Calculated properties

PBEsol ΔSCF on r2SCAN geometries predicts that Ba on the Hf site next to an O-site vacancy in m-HfO2 (charge -2, on the O site with 3 Hf at 2.04 to 2.14 Å, atom: Hf with 6 O at 2.10 to 2.32 Å, 2.0 Å from the defect) (remark: such values missed their lab check, which had only other elements; the frozen core may make Hf's shifts 10 to 20% too large) has a Hf 4f XPS chemical shift relative to the defect-free host of -0.95 eV. r2SCAN+rVV10 predicts that the etch step (*N)2(*NH)Si(OH) + HCl(g) → (*N)2(*NH)SiCl + H2O(g) (HCl replacing OH) on β-Si3N4(0001) with surface group densities of 6.0 nm⁻² for NH2 and 6.0 nm⁻² for NH (computational cell spanning 1.50 nm² in the surface plane) (remark: a proton is already shared or passed in the adsorbed state) has a zero-point energy correction to the barrier relative to the adsorbed reactant of -0.04 eV and a vibrational zero-point correction to ΔE_ads of the unreacted molecule of 0.15 eV. HISS gives substitutional Zn on an Hf site near the amorphous HfO2/amorphous In3GaZn2O8 interface (2.0 Å from interface 1 in a-HfO2, coordinated by 8 O) (remark: one site in one model; a metastable level in HSE06; includes a wider rearrangement of the stack; involves a charge at which the stack's own anions bond to each other; not converged with the cell's size; the same calculation in HSE06 missed its lab check) an E(0/-1) − EV, with EV of amorphous In3GaZn2O8 of 2.23 eV. HSE06 gives O interstitial in amorphous In-Ga-Zn-O (In:Ga:Zn = 1:4:1) (site hosting a peroxo group at defect charge 0, one O having Ga neighbors at 1.92 and 1.95 Å, its partner Ga at 2.03 Å and Zn at 2.06 Å) (remark: a learned potential made the glass; not checked against measurements, and a related check on crystals missed; one site in one model; includes a lasting rearrangement of the glass) a charge-state transition level (0/2-) referenced to the VBM of 1.82 eV. G0W0@ωB97X-D3(BJ)//ωB97X-D3(BJ) gives gaseous ScCl2(NCO) (name: dichloro(isocyanato)scandium) (remark: not checked against measurements) a binding energy of occupied level 1, counted from the highest, with levels of like energy grouped of 11.3 eV, a binding energy of occupied level 2, counted from the highest, with levels of like energy grouped of 11.5 eV, a binding energy of occupied level 3, counted from the highest, with levels of like energy grouped of 12.1 eV, a binding energy of occupied level 4, counted from the highest, with levels of like energy grouped of 12.3 eV, a binding energy of occupied level 5, counted from the highest, with levels of like energy grouped of 12.8 eV and a binding energy of occupied level 6, counted from the highest, with levels of like energy grouped of 13.2 eV. RPBE//rev-vdW-DF2 gives the reaction Co(iPr-amd)2* → Co(CH3CH(CH2)NC(CH3)NCH(CH3)CH3)(iPr-amd)* + H* on Co/Si-terminated CoSi(100) precovered with 20.5 Co per nm² (1.56 nm² cell, iPr-amd: N,N'-diisopropylacetamidinate) (remark: may include the slab's own magnetism; the clean surface was searched harder than the layer; may be bound too weakly, as this method favours another spin) a transition-state energy relative to that on the clean surface, both referenced to the gas phase of -0.02 eV. HSE06 predicts that a complex of hydrogen with silicon-site sulfur close to where Si3N4 meets (001)-oriented Si (3.3 Å on the silicon side of interface no. 1) (remark: one site in one model; shallow levels aren't counted; includes a wider rearrangement of the stack) has a stable charge state q for EF = EV (Si) of 1 e and a stable defect charge at the n-type limit of the Si gap (EF = E_CBM) of -1 e. ωB97M-V/SMD//B3LYP-D4 predicts that the cleavage of the Si–O bond by aqueous F⁻ in the SiF3-OSi(OH)3 cluster model of SiO2 (microsolvated by 2 extra waters, 1 mol/L etchant, associative route) (remark: this method missed its lab check; in ωB97M-V/SMD it lies below a neighboring minimum, so is no barrier from that side) has a fourth transition-state free energy with respect to infinitely separated reactants (silicon–oxygen bond cleavage, 25 °C) of -25.7 kJ mol⁻¹. r2SCAN predicts that HfAu3 (Pmmn) (with the a axis shorter than b) (remark: not checked against measurements) has a specific Sharvin conductance, (111) plane of 0.514 ×10¹⁵ S/m² and a direction-averaged specific Sharvin conductance of 0.532 ×10¹⁵ S/m². PBEsol on r2SCAN geometries predicts that vanadium on the Ti site in Ti2AlC (P63/mmc) (remark: not checked against measurements) has a solution energy of V relative to bulk V and bulk Ti of 0.37 eV. transition-state theory on r2SCAN+rVV10 gives the reaction Si-N + HBr → Si-Br + H-N of one molecule with one Si-N bond in amorphous SiOCN with 11 at.% H (Si40O40N18C10H14 model) (N bound to 3 Si is displaced from Si with 3 O and 1 N ligands, at a single representative 1.73 Å bond forming Si–N–Si angles of 115° and 122°) (remark: not checked against measurements; the glass is a bond-switching model; the highest of 2 saddles; no tunnelling or back reaction) a lg A at 25 °C (prefactor A in s⁻¹, incl. ZPVE contribution) of 12.3, a log10 of the rate constant in s⁻¹ from the pre-reaction complex at 400 °C of -5.3, a log10(r/s⁻¹) for the per-bond rate r at 400 °C and an equilibrium gas pressure of 1 bar of -9.3, a lg A at 400 °C (prefactor A in s⁻¹, incl. ZPVE contribution) of 12.2, a log10 of the rate constant in s⁻¹ from the pre-reaction complex at 900 °C of 2.1 and a log10(r/s⁻¹) for the per-bond rate r at 900 °C and an equilibrium gas pressure of 1 bar of -3.0. HSE06//r2SCAN+rVV10 predicts that the reaction O(surface) + 1/2 S2(g) → S(surface) + 1/2 O2(g) on initially bare rutile SnO2(110), after replacing 3.1 O per nm² by S (simulation cell with a 1.29 nm² cross-section parallel to the surface) (remark: not checked against measurements; sensitive to the slab's thickness) has a mean reaction energy between zero coverage and this coverage of 1.12 eV. r2SCAN on r2SCAN+rVV10 geometries gives a surface Cu atom (bonded to 8 Cu, and to N of the adsorbate; 0.2 Å above the adsorbate-free surface's top heavy atom; one of 2 alike) beside intact adsorbed SiMe2(NMe2)2 on bare Cu(100) slab (adsorbate coverage of 0.99 per nm²) a ground-state q_Bader(Cu) of 0.14 e and a Bader charge on core-ionised Cu, counting the hole's positive charge of 0.62 e. LAK on r2SCAN geometries gives GaSb:Mg (F-43m, [Mg] = 1.1×10²¹ cm⁻³, 6.25% of the Ga sublattice) (regular array of uncharged dopant atoms, r2SCAN+rVV10-optimized cell of the undoped host, spin-orbit effects omitted) (remark: not checked against measurements) an energy of the VBM above the Fermi level for the undoped host at the same hole concentration, assuming rigid bands of 0.388 eV and a DOS at the Fermi level in the rigid-band approximation (undoped host, same hole density) of 4.7e+21 per eV per cm³. r2SCAN on r2SCAN+rVV10 geometries gives the reaction Si-CH3 + H2S → Si-SH + CH4 of one molecule with one Si-CH3 bond in Si40C44H60 model of a-SiC:H at 42 at% H (at one 1.89 Å Si–C bond chosen for a low-energy product, with the attacked Si bonded to 4 C and the leaving C bonded to 3 H and 1 Si at 104°, 109° and 122° to the bond) (remark: barely checked against measurements; the glass is a bond-switching model; probably about 0.2 eV too low, to judge by coupled cluster on molecules; the highest of 2 saddles) a saddle-point energy (isolated molecule + pristine glass taken as zero) of 2.33 eV and an E_act with respect to the molecule's most favorable state next to the bond of 2.03 eV. r2SCAN on HSE06 geometries predicts that Si on Al's site next to Y on Al's site in wurtzite AlN (P63mc) (charge 0, spin 1/2, about C1 symmetry, nucleus: Al with 4 N at 1.88 to 1.90 Å, 5.28 Å from the atom with the most spin) (remark: the isotropic part lacks core polarization) has an a_iso(²⁷Al) of 27.7 MHz and a ²⁷Al anisotropic hyperfine constant b (A∥ = a + 2b) of 1.05 MHz.